Cu3Ni [I4/mmm], Cu_Ni–Ni_Cu double antisite, charge: 0 | DFT (r2SCAN) | energy required to interchange two atoms on nearby lattice sites: -0.03 eV
Al8LuMn4 [I4/mmm], Al_Mn–Mn_Al double antisite, charge: 0 | DFT (r2SCAN) | energy required to interchange two atoms on nearby lattice sites: 0.88 eV
TaMo2B2 [P4/mbm], Mo and Ta on each other's sites, charge: 0 | DFT (r2SCAN) | energy required to interchange two atoms on nearby lattice sites: -0.13 eV
zinc cyanamide [I-42d], C_N–N_C double antisite, charge: 0 | DFT (r2SCAN) | energy required to interchange two atoms on nearby lattice sites: 2.44 eV
monoclinic gallium(III) oxide, Ga_O–O_Ga double antisite, charge: 0 | DFT (r2SCAN) (remark: ends as another defect, in which an exchanged atom lies far from the site that it was given) | energy required to interchange two atoms on nearby lattice sites: 12.54 eV
NSc3Zn [Pm-3m], Sc_Zn–Zn_Sc double antisite, charge: 0 | DFT (r2SCAN) | energy required to interchange two atoms on nearby lattice sites: 4.38 eV
Ag2Al7Y3 [R-3m], Ag_Al–Al_Ag double antisite, charge: 0 | DFT (r2SCAN) | energy required to interchange two atoms on nearby lattice sites: 0.65 eV
Al2Sn2Sr3 [Immm], Al_Sn–Sn_Al double antisite, charge: 0 | DFT (r2SCAN) | energy required to interchange two atoms on nearby lattice sites: 0.68 eV
YAlO3 [Pnma], Al and Y on each other's sites, charge: 0 | DFT (r2SCAN) | energy required to interchange two atoms on nearby lattice sites: 4.91 eV
LiNbO2 [P63/mmc], Li and Nb on each other's sites, charge: 0 | DFT (r2SCAN) | energy required to interchange two atoms on nearby lattice sites: 4.99 eV
kilchoanite (tricalcium disilicate), Ca_Si–Si_Ca double antisite, charge: 0 | DFT (r2SCAN) | energy required to interchange two atoms on nearby lattice sites: 4.07 eV
G-phase Al12Mn, Al_Mn–Mn_Al double antisite, charge: 0 | DFT (r2SCAN) | energy required to interchange two atoms on nearby lattice sites: 1.79 eV